Calculated properties

Q: What does GAM give for Re substituting for Ta in theta-TaN (P-6m2) (1 in 18)?
A: The energy of substitution is 3.48 eV.